Computed values

When an O atom (bonded to 3 Ga; 2.40 Å from the defect) (the lower in shift of 2 such) at an O vacancy holding two H (charge 0; as two H on metals; the missing O was bonded to 4 Ga; nearest metals Ga at 1.8 Å, Ga at 2.1 Å, Ga at 2.2 Å, Ga at 2.3 Å and Ga at 3.2 Å) in amorphous Ga2O3 is calculated with r²SCAN (remark: not checked against measurements; a learned potential made the glass; with the core hole its sign may differ), the initial-state chemical shift of the O 1s binding energy from its mean in the defect-free film is -0.23 eV and the initial-state ΔBE(O 1s) vs. the same atom without the defect is -0.43 eV.

When polar orthorhombic (Pca21) ZrO2 with Ti on 6.25% of the cation sites ((111) film at +1% biaxial strain, one quasi-random Zr30Ti2O64 cell, single domain, axis 1 the long one and 3 along the polarization as counted from fluorite) is calculated with LDA (remark: not checked against measurements), the C11 is 324 GPa, the C22 is 369 GPa, the C33 is 360 GPa, the C23 is 113 GPa, the C13 is 89 GPa and the C12 is 119 GPa.

We ran r2SCAN on HSE06 geometries on a Cu_Ti center in antiferrodistortive TiSrO₃ (charge -2, spin 1/2, about C1 symmetry, nucleus: O with 1 Ti at 1.80 Å, 1 Cu at 2.07 Å and 4 Sr at 2.60 to 2.87 Å, 2.07 Å from the atom with the most spin) (remark: some of the distortion may be the host's own; in a test radical the isotropic part was over 25% off the all-electron value) and found that its a_iso(¹⁷O) is -21.8 MHz and its A_dip(¹⁷O) (A∥ = A_iso + 2A_dip) is -5.87 MHz.

When a W atom (in Cl2W; bonded to 2 Cl, and to 4 Si and 3 Co of the surface) of reacted WCl5 (split into Cl2W (on Co and Si), 2 × Cl (on Si) and Cl (on Co and Si)) on clean CoSi₂(111) surface with Si–Co–Si trilayer termination (surface coverage 0.91 nm⁻²) is calculated with r2SCAN ΔSCF on r2SCAN+rVV10 geometries (remark: not checked against measurements; other products may be lower; less sure for a transition metal in a compound), the W 4f7/2 binding energy shift relative to W bonded to 6 F in gas-phase WF₆, with the work function of the adsorbate-free surface added is -9.13 eV, the initial-state W 4f7/2 binding energy shift (vs. W bound to 6 F in gaseous WF₆, work function of the adsorbate-free surface added) is -4.81 eV and the screening contribution to the W 4f7/2 binding energy shift with respect to W bound to 6 F in gaseous WF₆, with the work function of the adsorbate-free surface added is -4.32 eV.

When a Ga atom (with a share of the trapped electrons; neighbours O at 1.90, 1.91, 1.92 and 2.32 Å; nearest metal Ga at 2.71 Å; 1.67 Å from the defect) at an O vacancy (charge 0; the missing O was bonded to 1 In, 2 Ga and 1 Zn; nearest metals Ga at 1.5 Å, Ga at 1.7 Å, Zn at 2.2 Å, In at 2.4 Å and Ga at 3.5 Å) in amorphous InGaZnO4 is calculated with HSE06 ΔSCF on r2SCAN geometries (remark: not checked against measurements; a learned potential made the glass), the Ga 2p core-level shift (CLS) from the mean Ga binding energy in the pristine film is -0.08 eV.

When interstitial Ta in diamond cubic Si in Fd-3m (net spin 2 μB at charge +1 and 1 μB at charge 0) is calculated with HISS (remark: the spin is unsure), the configuration-coordinate difference ΔQ between the q = +1 and q = 0 equilibrium geometries is 1.12 amu^½ Å and the max. atomic displacement, +1/0 is 0.08 Å.

We ran HSE06 on r2SCAN+rVV10 geometries on Sc-doped polar orthorhombic Hf₀.₅Zr₀.₅O₂ (Pca2₁) with Sc on 6.25% of cation sites and charge-compensating vacancies on 1.56% of O sites (film orientation (001), -2% biaxial strain, single quasi-random Hf₁₅Zr₁₅Sc₂O₆₃ supercell, lowest unconstrained path located for switching 32 formula units) and found that its computed electronic band gap (at the transition state) is 5.23 eV.

When a C atom (bonded to 3 H and N; one of 2 alike) of intact adsorbed 1,3-dimethylimidazol-2-ylidene on hydroxyl-covered monoclinic HfO₂(-111) with OH densities of 2.3 nm⁻² (terminal) and 2.3 nm⁻² (bridging) (surface coverage 0.76 nm⁻²) is calculated with r2SCAN+rVV10, the minimum C–H bond length is 1.08 Å, the longest C–H bond length is 1.10 Å, the carbon–nitrogen bond length is 1.46 Å and the height above the topmost non-hydrogen atom of the adsorbate-free surface is 1.2 Å.

We ran HSE06 on a B_O center in cubic Sc₂O₃ in Ia-3 (remark: this charge state isn't settled) and found that its nearest-neighbour B–O distance, charge state +2 is 1.39 Å, its distance of the B atom from the lattice site, charge +2 is 2.13 Å, its nearest-neighbour B–O distance, charge state 0 is 1.46 Å, its distance of the B atom from the lattice site, charge 0 is 1.39 Å, its nearest-neighbour B–O distance, charge state -1 is 1.55 Å and its distance of the B atom from the lattice site, charge -1 is 1.42 Å.

We ran rev-vdW-DF2 on r2SCAN+rVV10 geometries on Au adatom on free-standing single-layer hexagonal BN with a four-atom vacancy (one N plus its three nearest neighbours) and 6 O-substituted rim atoms (remark: the same calculation in r2SCAN+rVV10 missed its lab check) and found that its transition-state energy for penetration relative to the free atom is 0.90 eV and its transition-state energy of through-layer migration, adatom on the pristine layer as reference is 1.27 eV.

We ran r2SCAN+rVV10 on r2SCAN geometries on one impact of a neutral 5 eV F atom on rearranged form of amorphous SiO2 with F (incident along the normal, aimed at a point 0.1 Å from the highest Si atom, on a line that passes 0.89 Å from F 0.8 Å above the top and 0.10 Å from Si 0.4 Å below the top, slab at 0 K, at the moment of the greatest force on the projectile) (remark: not checked against measurements; one trajectory, not a mean; a learned potential made the glass) and found that its potential energy relative to the slab at rest and the projectile at infinity is 1.64 eV.

We ran r2SCAN-D4//PBE0-D3(BJ) on the gas-phase reaction Pt(dmamp)2 → Pt(dmamp) + dmamp (dmamp: 1-dimethylamino-2-methyl-2-propoxo) (remark: not checked against measurements) and found that its bond dissociation enthalpy, ΔH_298 is 488.5 kJ mol⁻¹.